Sc₃B₅Bi (P-3m1, trigonal) was studied in DFT (r2SCAN), where its volumetric mass density equals 5.61 g cm⁻³, its atomization energy per atom equals 5.81 eV per atom and its density of states at the Fermi level equals 0.341 per eV per atom.
Within DFT (r2SCAN), the Nb-Co-Pt compound Nb₁₀Co₂Pt₃ (Pnnm, orthorhombic) is found to have a volumetric mass density of 11.01 g cm⁻³, an atomization energy per atom of 6.40 eV per atom and a density of states at the Fermi level of 0.82 per eV per atom.
Within r2SCAN+rVV10, HfSi₂N₄ (P-3m1, trigonal) is found to have a volumetric mass density of 6.33 g cm⁻³, a ΔE vs. competing phases of 207 meV per atom and an atomization energy per atom of 6.41 eV per atom.
Within DFT (r2SCAN), the tantalum niobium nitride Ta₂NbN₃ (Cmcm, orthorhombic) is found to have a volumetric mass density of 12.95 g cm⁻³, an atomization energy per atom of 7.39 eV per atom and a density of states at the Fermi level of 0.15 per eV per atom.
In the lab, CuSO4 (chalcocyanite, Pnma) shows a density of 3.89 g/cm³ (calculated from the cell, X-ray cell). Within r2SCAN+U+rVV10, CuSO4 (P-1) is found to have a volumetric mass density of 3.76 g cm⁻³ and a ΔE vs. competing phases of 125 meV per atom.
Within r2SCAN+rVV10, the cobalt indium selenide Co₂InSe₂ (I4/mmm, tetragonal) is found to have a volumetric mass density of 6.54 g cm⁻³, a ΔE vs. competing phases of 217 meV per atom, an atomization energy per atom of 3.79 eV per atom and a density of states at the Fermi level of 0.49 per eV per atom.
Within r2SCAN+rVV10, Sn₂Zn₇MgPb₂O₈ (P1, triclinic) is found to have a volumetric mass density of 6.84 g cm⁻³, a ΔE vs. competing phases of 115 meV per atom, an atomization energy per atom of 3.83 eV per atom and a density of states at the Fermi level of 0.12 per eV per atom.
As measured, WSe2 (P63/mmc) has a density of 9 g/cm³ (hexagonal) and a cohesive energy of 5.13 eV per atom (heats of formation). Within r2SCAN+rVV10, 2H-tungsten(IV) selenide is found to have a volumetric mass density of 9.15 g cm⁻³, a ΔE vs. competing phases of -614 meV per atom and an atomization energy per atom of 5.21 eV per atom.
Within DFT (r2SCAN), the Ti-Rh-Ga compound Ti₅Rh₈Ga₃ (Cm, monoclinic) is found to have a volumetric mass density of 9.27 g cm⁻³, an atomization energy per atom of 5.58 eV per atom and a density of states at the Fermi level of 0.351 per eV per atom.
RbSc13Ti6S32 (P2/m) was studied in r2SCAN+rVV10, where its volumetric mass density equals 2.66 g cm⁻³, its ΔE vs. competing phases equals 43 meV per atom and its atomization energy per atom equals 5.45 eV per atom.
the iridium aluminum silicide Ir₄Al₃Si (Im-3m, cubic) was studied in DFT (r2SCAN), where its volumetric mass density equals 13.66 g cm⁻³, its ΔE vs. competing phases equals 141 meV per atom, its atomization energy per atom equals 6.31 eV per atom and its density of states at the Fermi level equals 0.46 per eV per atom.
AlTeI (Pnma, orthorhombic) was studied in DFT (r2SCAN), where its volumetric mass density equals 4.15 g cm⁻³, its ΔE vs. competing phases equals -28 meV per atom and its atomization energy per atom equals 3.06 eV per atom.
Within DFT (r2SCAN), AgTi3Se6 (P-31m) is found to have a volumetric mass density of 5.37 g cm⁻³, a ΔE vs. competing phases of 21 meV per atom and an atomization energy per atom of 4.35 eV per atom.
Within r2SCAN+rVV10, As₄TeSe₅ (Cm, monoclinic) is found to have a volumetric mass density of 5.41 g cm⁻³, a ΔE vs. competing phases of 9 meV per atom and an atomization energy per atom of 2.92 eV per atom.
Within r2SCAN+rVV10, the radium niobium oxide RaNbO₃ (Amm2, orthorhombic) is found to have a volumetric mass density of 8.49 g cm⁻³, a ΔE vs. competing phases of 40 meV per atom, an atomization energy per atom of 6.45 eV per atom and a density of states at the Fermi level of 0.26 per eV per atom.
When Zn3As2 (phase not stated) is measured, the density is 5.609 g/cm³ (300 K, X-ray). Zn3As2 (P-3m1) was studied in r2SCAN+rVV10, where its volumetric mass density equals 6.37 g cm⁻³, its atomization energy per atom equals 2.34 eV per atom and its density of states at the Fermi level equals 0.199 per eV per atom.
As measured, CdTiO3 (orthorhombic, Pnma) has a density of 6.5 g/cm³ (298 K). Within DFT (r2SCAN), CdTiO3 (R3c) is found to have a volumetric mass density of 6.12 g cm⁻³, a ΔE vs. competing phases of 30 meV per atom and an atomization energy per atom of 5.37 eV per atom.
Within r2SCAN+rVV10, ZnMn(BO3)2 (R-3) is found to have a volumetric mass density of 4.58 g cm⁻³ and an atomization energy per atom of 5.75 eV per atom.
Within r2SCAN+rVV10, Ge4Se3S (Pm) is found to have a volumetric mass density of 5.04 g cm⁻³, a ΔE vs. competing phases of 31 meV per atom and an atomization energy per atom of 3.65 eV per atom.
Experimentally, Cu2GeS3 (Cc) has a density of 4.36 g/cm³. Within DFT (r2SCAN), monoclinic copper germanium sulphide is found to have a volumetric mass density of 4.48 g cm⁻³, a ΔE vs. competing phases of 9 meV per atom and an atomization energy per atom of 3.83 eV per atom.
Within DFT (r2SCAN), the strontium calcium lead oxide SrCaPb₂O₆ (R3, rhombohedral) is found to have a volumetric mass density of 7.00 g cm⁻³, a ΔE vs. competing phases of 15 meV per atom and an atomization energy per atom of 4.59 eV per atom.
Within DFT-PBEsol, Rh₂Sc₄Sr₃Ba₂Si₂O₁₀ (I4/mmm, tetragonal) is found to have a volumetric mass density of 5.37 g cm⁻³, a ΔE vs. competing phases of 11 meV per atom and a density of states at the Fermi level of 0.13 per eV per atom.
the magnesium mercury telluride MgHgTe₂ (R-3m, rhombohedral) was studied in r2SCAN+rVV10, where its volumetric mass density equals 5.67 g cm⁻³, its ΔE vs. competing phases equals 137 meV per atom and its atomization energy per atom equals 2.35 eV per atom.
the scandium titanium nitride ScTi₄N₄ (I4/m, tetragonal) was studied in DFT (r2SCAN), where its volumetric mass density equals 4.94 g cm⁻³, its ΔE vs. competing phases equals 38 meV per atom, its atomization energy per atom equals 6.48 eV per atom and its density of states at the Fermi level equals 0.32 per eV per atom.
Within DFT (r2SCAN), the potassium molybdenum sulfide KMo₄S₈ (P-1, triclinic) is found to have a volumetric mass density of 3.77 g cm⁻³, a ΔE vs. competing phases of 50 meV per atom, an atomization energy per atom of 4.60 eV per atom and a density of states at the Fermi level of 0.15 per eV per atom.
Within DFT (r2SCAN), Li2Be2O3 (Cmc21) is found to have a volumetric mass density of 2.58 g cm⁻³, a ΔE vs. competing phases of 112 meV per atom and an atomization energy per atom of 5.20 eV per atom.
Within r2SCAN+rVV10, the cesium thorium antimonide Cs₂ThSb₂ (Ibam, orthorhombic) is found to have a volumetric mass density of 4.68 g cm⁻³ and an atomization energy per atom of 3.35 eV per atom.
Within r2SCAN+rVV10, Zn₂NbTiZr₈Sb₄ (I-42m, tetragonal) is found to have a volumetric mass density of 7.57 g cm⁻³, a ΔE vs. competing phases of 1 meV per atom, an atomization energy per atom of 5.30 eV per atom and a density of states at the Fermi level of 0.67 per eV per atom.
Within DFT (r2SCAN), Ba5Hf4TaN10 (P4/n) is found to have a volumetric mass density of 8.08 g cm⁻³, a ΔE vs. competing phases of 32 meV per atom, an atomization energy per atom of 6.08 eV per atom and a density of states at the Fermi level of 0.19 per eV per atom.
Within DFT (r2SCAN), the Sc-Zr-Ta-Os compound Sc₅Zr₂Ta₃Os₁₀ (R3m, rhombohedral) is found to have a volumetric mass density of 14.43 g cm⁻³, a ΔE vs. competing phases of 0 meV per atom, an atomization energy per atom of 7.42 eV per atom and a density of states at the Fermi level of 0.21 per eV per atom.
Cu₆LiO₈F (R3m, rhombohedral) was studied in DFT (r2SCAN), where its volumetric mass density equals 5.09 g cm⁻³, its atomization energy per atom equals 3.95 eV per atom and its density of states at the Fermi level equals 0.243 per eV per atom.
the cobalt nickel beryllium silicide CoNiBeSi (F-43m, cubic) was studied in BEEF-vdW, where its volumetric mass density equals 6.44 g cm⁻³, its ΔE vs. competing phases equals 34 meV per atom and its density of states at the Fermi level equals 0.53 per eV per atom.